First-principles data

Q: What does LAK give for rhombohedral AlBN2 in R3m (at 6 GPa)?
A: The calculated band gap Eg is 4.3 eV.